First-principles data

* ZrSnO4 [P21]: DFT-PBE density 2.684 g/cm³, mean distance to the nearest neighbour 1.953 Å, lattice constant a 6.419 Å, lattice constant b 6.049 Å, lattice constant c 8.727 Å, β of the conventional cell 90.00 °
* LaIrPb3 [I4mm]: DFT-PBE density 11.07 g/cm³, mean distance to the nearest neighbour 2.851 Å, lattice constant a 5.012 Å, lattice constant c 11.38 Å, mean distance from the Pb site to its first shell of neighbours 3.024 Å
* WSe3 [C2/m]: DFT-PBEsol density 7.767 g/cm³, mean distance to the nearest neighbour 2.467 Å, lattice constant a 9.148 Å, lattice constant b 8.713 Å, lattice constant c 5.897 Å, β of the conventional cell 130.1 °
* RuCoPdSi6 [P3m1]: DFT-PBE density 5.461 g/cm³, mean distance to the nearest neighbour 2.367 Å, lattice constant a 3.825 Å, lattice constant c 10.44 Å, mean distance from the Pd site to its 8 nearest neighbours 2.531 Å